formula  symmetry  case  theory  remark  ⁷⁵As isotropic hyperfine coupling constant a_iso [MHz]  axial component T of the As-75 hyperfine tensor (A∥ = a_iso + 2T) [MHz]
zinc-blende GaAs  F-43m  Au on Ga's site, charge 0, spin 1, about C3v symmetry, nucleus: As with 3 Ga at 2.42 to 2.43 Å and 1 Au at 2.47 Å, 2.47 Å from the atom with the most spin  DD-PBE0 on HSE06 geometries  the ground state is unsure; sensitive to the k-mesh; rough, as it's sensitive to the k-mesh; the isotropic part lacks core polarization  -16.9  -4.79